First-principles data

ThHf2O3I6 [Cm] by SCAN (remark: doubtful: it includes the strain energy of another functional's geometry) → E_mix (ref. ThOI2 and HfOI2, both R3m) 17.89 meV atom⁻¹